First-principles data

Bi8Ni8SI in P4 was studied in DFT-r2SCAN, where its plasma frequency equals 2.38 eV, its rms Fermi velocity equals 3.13 ×10⁵ m/s, its resistivity times mean free path equals 28.7 ×10⁻¹⁶ Ω m², its lowest plasma frequency equals 1.49 eV, its highest plasma frequency equals 3.54 eV and its resistivity times mean free path along best axis equals 13.0 ×10⁻¹⁶ Ω m².
Within DFT-r2SCAN, PuAcPO2 in Cmcm is found to have a sizes of spin moments (with spin-orbit coupling, Pu) of 3.31 μB.
C7H11NOS in P-1 was studied in r²SCAN+rVV10, where its electrons per atom (filled shells, N 2p) equals 3.7, its band centre from the valence band top (filled shells, N 2p) equals -5.45 eV, its electrons per atom (filled shells, S 3p) equals 4.1 and its band centre from the valence band top (filled shells, S 3p) equals -2.14 eV.
Within r²SCAN+rVV10, Tl2LiAsBr6 in R-3 is found to have an electrons per atom (filled shells, Br 4p) of 5.4 and a band centre from the valence band top (filled shells, Br 4p) of -1.67 eV.
Sr3In2O6 in I4/mmm was studied in DFT-r2SCAN, where its elastic constant (C11) equals 154 GPa, its elastic constant (C12) equals 122 GPa, its elastic constant (C13) equals 59.1 GPa, its elastic constant (C33) equals 173 GPa, its elastic constant (C44) equals 32.7 GPa and its elastic constant (C66) equals 72.0 GPa.
Pt3Ni in Pmm2 was studied in DFT-r2SCAN, where its permittivity at 633 nm (ε1) equals -17 and its permittivity at 633 nm (ε2) equals 21.
Within DFT-r2SCAN, DyAsTe in Pnma is found to have a shear modulus of 47.3 GPa, a Young's modulus of 116 GPa, a Poisson ratio of 0.23, a density of 8.01 g/cm³, a hydrostatic bulk modulus of 70.3 GPa and a universal anisotropy index of 0.24.
V3MgO8 in Cm was studied in r²SCAN+U, where its net moment equals 0.08 μB per atom.
platinum monoboride (PtB) in I4/mmm was studied in DFT-r2SCAN, where its electrons per atom (filled shells, Pt 5d) equals 8.7, its band centre from the Fermi level (filled shells, Pt 5d) equals -4.60 eV, its electrons per atom (filled shells, B 2p) equals 2.5 and its band centre from the Fermi level (filled shells, B 2p) equals -5.02 eV.
Within DFT-r2SCAN, FeMnCuS4 in P4122 is found to have an elastic constant (C11) of 143 GPa, an elastic constant (C12) of 49.1 GPa, an elastic constant (C13) of 66.8 GPa, an elastic constant (C33) of 131 GPa, an elastic constant (C44) of 44.5 GPa and an elastic constant (C66) of 32.2 GPa.
NaPH2Se2 in C2/m was studied in r²SCAN+rVV10, where its mean electron mass equals 0.49 electron masses.
Within r²SCAN+rVV10, C13H12N2O3 in P-1 is found to have a volume of 8.9 Å³ per atom.